First-principles data

compound; functional; remark; single-path rate of adatom descent at the step via atomic exchange at 25 °C [s⁻¹]; single-path rate of adatom descent at the step via atomic exchange at 100 °C [s⁻¹]; single-path rate of adatom descent at the step via atomic exchange at 250 °C [s⁻¹]; single-path rate of adatom descent at the step via atomic exchange at 400 °C [s⁻¹]
Ni/Hf(0001) (single adatom, B step, triangular microfacet); transition-state theory on PBEsol; "the same calculation in r2SCAN+rVV10 missed its lab check on barriers; the prefactor is assumed, and may be tenfold off"; 1100; 83000; 1.2e+07; 1.9e+08